{"compound": "Zn2Si2SbAs3", "space_group": "C2, no. 5", "system": "copper-on-zinc substitution", "method": "r2SCAN, against HSE06's band edges", "defect's acceptor level, above the valence-band top [eV]": 0.04, "defect's deepest level, from the nearer band edge [eV]": 0.04}
{"compound": "3R-molybdenum diselenide", "system": "carbon-on-selenium substitution", "method": "r2SCAN+rVV10, against HSE06's band edges", "defect's acceptor level, above the valence-band top [eV]": 0.77, "defect's deepest level, from the nearer band edge [eV]": 0.64}
{"compound": "zinc-blende BP", "space_group": "F-43m", "system": "Si on P's site", "method": "r2SCAN, against HSE06's band edges", "defect's acceptor level, above the valence-band top [eV]": 0.21, "defect's deepest level, from the nearer band edge [eV]": 0.21}
{"compound": "MgCd3Te4", "space_group": "Amm2, no. 38", "system": "silver-on-magnesium substitution", "method": "r2SCAN+rVV10, against HSE06's band edges", "remark": "with a trapped carrier that spread in a larger cell", "defect's acceptor level, above the valence-band top [eV]": 0.27, "defect's deepest level, from the nearer band edge [eV]": 0.27}